Within HSE06 (relaxed in HSE06), O interstitial in 2:1:1 (In:Ga:Zn) amorphous In-Ga-Zn oxide (remark: a learned potential made the glass; not checked against measurements, and a related check on crystals missed) is found to have a site-to-site standard deviation of the effective correlation energy U of 0.29 eV.